DFT results

With DFT-PBEsol, we obtain for SrAu2Zn3 [P6/mmm] an E_form of -0.43 eV atom⁻¹.
With r2SCAN+rVV10, we obtain for a Ba3P14(010)/CaO(100) junction a work per unit area to separate the interface into two free surfaces of 0.267 J/m², a minimum interfacial distance of 2.89 Å and an interface dipole potential of 0.313 eV.
Calculations on Ir(111) on Al2O3(100) (β-gallia structure) with r2SCAN+rVV10 with HSE06 band edges yield a barrier height ΦBn of 3.44 eV.
With r2SCAN+rVV10, we obtain for a Sr2ZnN2(001)/ZnAs(010) junction a work per unit area to separate the interface into two free surfaces of 0.839 J/m², a minimum interfacial distance of 1.85 Å and an interface dipole potential of -2.50 eV.